DFT results

SnGeSe4 (C2/m), +1.5% biaxial strain in the (100) plane, other dimensions held / LDA / E_strain: 4.707 meV per atom / mean in-plane stress (negative in compression): 2.176 GPa